Calculated properties

r2SCAN+rVV10 predicts that monoclinic (P21/c) ZrO2 with Sc on 6.25% of the cation sites and Cl on 3.12% of the anion sites (stress-free, one quasi-random Zr30Sc2O62Cl2 cell) has a Cl effective coordination number of 3.3 and a mean bond length around Cl of 2.545 Å.